Compound	Symmetry	Theory	Result
trigonal VTaN2	#164	MACE-MPA-0 (machine-learned potential)	polycrystalline shear modulus in the Voigt-Reuss-Hill approximation 126.6 GPa; Hill-averaged Young's modulus 334.5 GPa; elastic constant C11 506.6 GPa; elastic constant C12 232.3 GPa; elastic constant C13 204.7 GPa; elastic constant C33 514.0 GPa
monoclinic AlCu3Co4	#8	MACE-MPA-0 (machine-learned potential)	polycrystalline shear modulus in the Voigt-Reuss-Hill approximation 65.65 GPa; Hill-averaged Young's modulus 172.1 GPa; VRH Poisson's ratio 0.310; longitudinal sound velocity v_l (polycrystalline) 5.418 km/s; aggregate shear-wave velocity V_S 2.841 km/s; elastic-constant Debye temperature T_D 418.3 K